amorphous HfO2 with 6.7 OH per nm², tetrakis(dimethylamido)hafnium adsorbed on a full inhibitor layer of isopropanol (bound by iPrOH + OH* → C3H7O* + H2O; 5.0 per nm²), less one molecule per cell,, 1.19 nm² cell by r2SCAN+rVV10 (remark: one patch of a glass that a learned potential made) => shortest distance from the molecule's Hf to an inhibitor's H 3.40 Å, height of the precursor's Hf above the undisturbed layer's top heavy atom 2.1 Å, net Bader charge of the adsorbed molecule 0.02 e